Simulation summary

dielectric-dependent range-separated hybrid r²SCAN predicts that Sb on Sn's site in free-standing monolayer SnS (puckered) (remark: such values missed their lab check) has a charge-state transition level (-/+) referenced to the VBM of 1.93 eV, a charge-state transition level (-/+) under the CBM of 1.15 eV and an ε(+1/-1) − E$_{vac}$ of -3.74 eV.
PBE0-D3(BJ) on r²SCAN+rVV10 geometries gives the reaction Si-N + H2O → Si-OH + H-N of one molecule with one Si-N bond in Hf$_{2}$Si$_{2}$O$_{5}$N$_{2}$ (amorphous) (single representative site, d(Si–N) = 1.7 Å, attacked Si coordination: 2 O + 2 N, leaving N coordination: 3 Si, ∠Si–N–Si = 122° and 123° to the breaking bond) (remark: a learned potential made the glass) a calculated band gap at Γ of the host cell before the molecule is added of 4.85 eV and a calculated Γ-point band gap of the supercell in the pre-reaction complex of 4.96 eV.
DD-PBE0 gives hydrogen interstitial (H_i) in amorphous In-Zn oxide with In:Zn = 1:1 (Δμ = 0 relative to ½H$_{2}$, E$_{F}$ = CBM, sample 3 with 162 atoms) (remark: a learned potential made the glass; the activation energy is too high, to judge by measurements) a ΔE$_{f}$(min) + ΔE$_{m}$(long-range) for charge state +1 of 0.07 eV.
r2SCAN meta-GGA predicts that a phosphorus–boron defect pair (P$_{\mathrm{Si}}$–B$_{\mathrm{Si}}$) in β-silicon nitride (charge 0, C1 symmetry, local vibrational mode: the 3rd highest of 6, mostly of atoms other than the defect's P and B, in a phonon gap) has a fractional contribution to the kinetic energy of the mode from one nitrogen atom located 1.67 Å from the defect phosphorus of 0.28, a fractional contribution to the kinetic energy of the mode from one nitrogen atom located 1.69 Å from the defect phosphorus of 0.28, a fractional contribution to the kinetic energy of the mode from one nitrogen atom located 1.58 Å from the defect boron of 0.03, a fractional contribution to the kinetic energy of the mode from one nitrogen atom located 1.64 Å from the defect phosphorus of 0.03 and a proportion of the vibrational mode's kinetic energy localised on the boron of the defect of 0.02.
r²SCAN+rVV10 gives the reaction O-H* + Hf(NMe2)4 → O-Hf(NMe2)3* + HNMe2 (Hf(NMe2)4 = tetrakis(dimethylamido)hafnium) at a full inhibitor layer of methanethiol (bound by MeSH + OH* → CH3S* + H2O; 3.3 per nm²), less one molecule per cell, on a-HfO$_{2}$ slab with 6.7 surface OH per nm² (cell footprint 1.19 nm²) (remark: one patch of a glass that a learned potential made) a TS bond length of the reacting H–N pair of 1.37 Å, a TS bond length of the reacting Hf–O pair of 3.83 Å, a TS bond length of the reacting O–H pair of 1.16 Å and a TS bond length of the reacting Hf–N pair of 2.17 Å.
DFT-LDA gives defect-pyrochlore-structured SrSnO$_{3}$ (no external stress) (remark: not checked against measurements; the defect-pyrochlore cell's phonons weren't tested) a relative energy (perovskite = 0) of 1335.1 meV per formula unit.
transition-state theory on rev-vdW-DF2//r²SCAN+rVV10 gives HfCl4 adsorbed on a full inhibitor layer of benzotriazole (bound by benzotriazole → C6H5N3*; 2.0 per nm²) on bare W(110) slab (1.48 nm² slab cell, gas phase at 10 Pa) (remark: not checked against measurements; with estimated vibrations) a log10 of the fractional coverage of physisorbed or chemisorbed intact molecules in equilibrium with the gas at 250 °C, not counting reactions of -3.6.
HSE06 on r²SCAN geometries gives a Ga atom (bonded to 5 O; 3.93 Å from the defect) at interstitial H (charge -1; as a hydroxyl; nearest metals In at 2.5 Å, Ga at 2.6 Å, Ga at 2.7 Å, In at 2.8 Å and Ga at 2.9 Å) in amorphous InGaZnO4 (remark: such values missed their lab check; a learned potential made the glass; metals trap two of the electrons, and in HSE06 such forms are almost never as stable as charge +1) a gallium-71 quadrupolar coupling C_Q of -24.2 MHz.
PBEsol ΔSCF on r²SCAN+rVV10 geometries gives a surface Cu atom (bonded to 9 Cu, and to 2 C of the adsorbate; 0.1 Å above the adsorbate-free surface's top heavy atom; one of 2 alike) beside intact adsorbed CpH on Cu(111) (clean surface) (coverage = 1.14/nm2) (remark: its lab check passed, but had no case like this) a Cu 2p3/2 core-level binding energy (CLBE, Fermi-level reference, aligned to one measured peak) of 932.88 eV and a Cu 2p3/2 CLS relative to the substrate component of 0.07 eV.
HSE06 (partly with r²SCAN force constants) + T-matrix and Boltzmann transport gives Zr on Al's site in α-Al2O3 (R-3c) (charge +1, no free-carrier scattering, 1e20 defects/cm³, averaged over directions) (remark: the same calculation in r2SCAN missed its lab check on dopants that give free carriers; the defect's scattering is probably a little low) a 200 K lattice thermal conductivity of 44.8 W/m-K, a 400 K lattice thermal conductivity of 20.6 W/m-K and a 600 K lattice thermal conductivity of 14.1 W/m-K.
ωB97X-D3(BJ) predicts that gaseous WO3 (name: tungsten trioxide) has a tungsten–oxygen distance (centre to ligand) of 1.714 Å and a θ(O–W–O) of 109 °.
r2SCAN meta-GGA gives an In atom (with a share of the trapped electrons; neighbours O at 2.10, 2.22, 2.28 and 2.31 Å; nearest metal Ga at 2.90 Å; 1.8 Å from the defect) at an O vacancy (charge 0; the missing O was bonded to 3 In and 1 Ga; nearest metals Ga at 1.5 Å, In at 1.8 Å, In at 2.3 Å, In at 2.8 Å and In at 3.8 Å) in amorphous In-Ga-Zn-O (In:Ga:Zn = 4:1:1) (remark: a learned potential made the glass) a Δn$_{s}$ in the atomic sphere relative to the same atom without the defect of 0.12.